When the rhombohedral Ca2AsI(0001)/hexagonal CdSe(0001)A heterojunction is calculated with r2SCAN+rVV10 with HSE06 band edges, the valence band offset ΔE_v (positive if lower in CdSe) is 1.59 eV and the conduction band offset ΔE_c (positive if lower in CdSe) is 2.24 eV.
We ran r2SCAN+rVV10 with dielectric-dependent hybrid r2SCAN band edges on I-42d AgAlTe2(101) on I-42d AgInSe2(101), fit 2 (remark: not checked against measurements) and found that its valence band offset ΔE_v (positive if lower in AgInSe2) is 0.36 eV and its conduction band offset ΔE_c (positive if lower in AgInSe2) is 1.60 eV.